Calculated properties

Compound; Symmetry; Functional; Surface energy [J m⁻²]; Ionisation energy (IE) for this crystal face [eV]
Tl2Ca2HfTa2O10; P21/c; r²SCAN, for its lowest face; 0.08; 5.56
MgMo3F20; P-1; r²SCAN+U+rVV10, for its lowest face; 0.11; 9.73